First-principles data

We ran GGA-PBE on ScGaO3 (C2/m, No. 12) and found that its cell volume per atom is 12 Å³/atom.
When a (11-20)-oriented surface of AlBN2 (R3m, No. 160) (d_slab = 8.5 Å) is calculated with r²SCAN, the surface formation energy is 1.4 J m⁻².
We ran GGA-PBE on a (11-20)-oriented surface of In2Ga3As5 (R3m, No. 160) (d_slab = 8.2 Å) and found that its VBM depth below vacuum is 4.9 eV.
We ran GGA-PBEsol on In3Ga2P2As3 (R3m, No. 160) and found that its C33 is 126.5 GPa, its C44 is 22.47 GPa, its Voigt-Reuss-Hill Poisson ratio ν_VRH is 0.301 and its calculated Vickers hardness (empirical relation) is 4.317 GPa.
When Al2InB3Sb3As3 (Cm, No. 8) is calculated with GGA-PBEsol, the cell volume per atom is 21 Å³/atom.
We ran WC on TaVO5 (Pnma, No. 62) (remark: doubtful: it includes the strain energy of another functional's geometry) and found that its formation enthalpy is -2.7 eV per atom.
We ran WC on rutile manganese(II) fluoride (P42/mnm, No. 136) (remark: not the ground state) and found that its magnetization M is 1.7 μB per atom.
We ran r²SCAN on a (010)-oriented surface of In2GaAsSb2 (Imm2, No. 44) (d_slab = 11.4 Å) (remark: doubtful) and found that its DOS within ~0.2 eV of E_F is 0.414 states/eV per atom.